DFT results

We ran PBE0-D3(BJ)//ωB97X-D3(BJ) on gaseous SnH2Br2 (name: dibromodihydridotin) (remark: not checked against measurements) and found that its adiabatic IP is 9.78 eV, its vertical first electron affinity is 0.18 eV, its adiabatic electron affinity Eea is 1.61 eV and its negative-ion vertical detachment energy is 3.00 eV. We ran DD-RSH-CAM on Zr substituting for Si (ZrSi) in sinoite (disilicon dinitride oxide) (remark: less sure for a partly filled d or f shell; the carriers may be the host's own; a charge may not be stable; the host's gap may be too wide) and found that its trap level Et − Ev (3−/2−) is 7.65 eV and its trap depth Ec − Et (3−/2−) is 0.46 eV. We ran r2SCAN ΔSCF on r2SCAN+rVV10 geometries on a C atom (bonded to 3 H and C) of intact adsorbed EtCOOH on Ru(0001) (clean surface) (coverage = 0.99/nm2) (remark: not checked against measurements) and found that its initial-state part of the C 1s shift (relative to C bonded to 3 H and C in gaseous EtCOOH, after adding the adsorbate-free surface's work function) is 1.01 eV. When the reaction Co(acac)* + O* → Co* + CH3C(O)2CHC(CH3)O* on Co(0001) (acac: acetylacetonate) is calculated with rev-vdW-DF2 (remark: this method missed its lab check; only an estimate, as no saddle converged), the activation barrier with respect to the separately adsorbed reactants is 1.36 eV. When YNiGe3 (Cmmm) (at the r2SCAN equilibrium geometry, lattice constants ordered a < c < b) is calculated with PBEsol + Boltzmann transport with a constant relaxation time (remark: the same calculation in r2SCAN missed its lab check on Hall coefficients for a constant mean free path; a component's sign depends on the scattering that is assumed; so anisotropic that a polycrystal's value can lie far from the mean), the ordinary Hall coefficient for B ∥ a and ωcτ ≪ 1 at 295 K (RH < 0 for electrons) is 1.60 ×10⁻¹⁰ m³/C, the 295 K ordinary Hall coeff. (low field, B along b, − for electrons, + for holes) is 2.52 ×10⁻¹⁰ m³/C, the ordinary Hall resistivity per unit field ρH/B at 295 K for weak B along c (negative for electron-like conduction) is 0.298 ×10⁻¹⁰ m³/C and the ordinary Hall coefficient R0 in the weak-field limit at 295 K, averaged over directions (negative for electron-like carriers) is 1.47 ×10⁻¹⁰ m³/C. When the reaction O(g) → O(surface) on H-terminated Si0.5Ge0.5(100)-(2×1) (one H per dimer atom) after adsorption of 13.1 O atoms/nm² (1.23 nm² supercell) is calculated with r2SCAN+rVV10 (remark: this method missed its lab check on metals; a rebuilt layer, which a real surface needn't reach; one random arrangement of the alloy), the average reaction energy from zero to this coverage is -6.70 eV. When gaseous ZrF2(NMe2)2 (name: bis(dimethylamido)difluorozirconium) is calculated with binary-encounter-Bethe (BEB) theory on Hartree-Fock orbitals with an ωB97M-V threshold (remark: not checked against measurements; Hartree-Fock's electronic state may differ from DFT's), the electron-impact ionisation rate coefficient for Maxwellian electrons at kT = 2 eV is 4.7e-16 m³/s, the electron-impact ionisation rate coefficient for Maxwellian electrons at kT = 3 eV is 3.4e-15 m³/s, the electron-impact ionisation rate coefficient for Maxwellian electrons at kT = 5 eV is 2.2e-14 m³/s and the electron-impact ionisation rate coefficient for Maxwellian electrons at kT = 10 eV is 1.2e-13 m³/s. We ran scalar-relativistic PBE0 on an isolated pair of neutral O and Na atoms (lowest electronic state found, relative to the separate atoms) (remark: not checked against measurements) and found that its pair potential V(r) at r = 0.07 Å is 11403.7 eV, its pair potential V(r) at r = 0.1 Å is 6768.4 eV, its pair potential V(r) at r = 0.125 Å is 4746.6 eV, its pair potential V(r) at r = 0.15 Å is 3497.2 eV, its pair potential V(r) at r = 0.2 Å is 2114.4 eV and its pair potential V(r) at r = 0.25 Å is 1387.7 eV. We ran CCSD(T)//ωB97X-D3(BJ) on dissociative electron attachment to gas-phase GeF3(OH) yielding F⁻ and GeF2(OH) (remark: not checked against measurements) and found that its thermochemical threshold Eth(0 K) is 2.15 eV. We ran harmonic transition-state theory on RPBE//rev-vdW-DF2 on the reaction Cu(CF3C(O)CC(CF3)O)(vtms)* → Cu(vtms)* + CF3C(O)CC(CF3)O* on Cu(111) (vtms: vinyltrimethylsilane, SiC5H12) (remark: no saddle was found on the path) and found that its log10 of the rate constant of the forward reaction in s⁻¹ at 200 °C is 13.0, its log10 of the rate constant of the forward reaction in s⁻¹ at 300 °C is 13.1 and its log10 of the rate constant of the forward reaction in s⁻¹ at 400 °C is 13.1. When an O atom (bonded to C, and to Zn of the surface) of intact adsorbed dicobalt hexacarbonyl tert-butylacetylene on clean a-InGaZnO4 slab (coverage = 0.86/nm2) is calculated with r2SCAN ΔSCF on r2SCAN+rVV10 geometries (remark: not checked against measurements; one small patch, and a learned potential made the glass), the core-level O 1s binding-energy shift (relative to O bonded to C in gaseous CCTBA) is 0.09 eV, the initial-state part of the O 1s shift (relative to O bonded to C in gaseous CCTBA) is 1.22 eV and the final-state (screening) part of the O 1s shift (relative to O bonded to C in gaseous CCTBA) is -1.13 eV. We ran r2SCAN meta-GGA on Sc/Ta co-substituted Pca2₁ HfO2 (Sc on 3.12% of cation sites, Ta on 3.12% of cation sites) (0 GPa, one Hf30ScTaO64 quasirandom supercell, lowest of the unconstrained ferroelectric switching paths found, 32 formula units) (remark: not checked against measurements) and found that its ferroelectric switching energy barrier is 62.9 meV per formula unit.